First-principles data

[r2SCAN molecular dynamics] clean monoclinic HfO2(-111) surface, one impact of a neutral 25 eV Xe atom, normal incidence, impact line 0.80 Å from an O atom 1.2 Å below the top and 1.59 Å from a Hf atom 1.2 Å below the top, slab at 0 K (remark: not checked against measurements; one trajectory, not a mean): kinetic energy of the reflected Xe = 3.97 eV, share of its energy that the reflected Xe keeps = 15.9 %, exit angle of the reflected Xe (from the normal) = 21 degrees, scattering angle of the reflected Xe (from its incident direction) = 159 degrees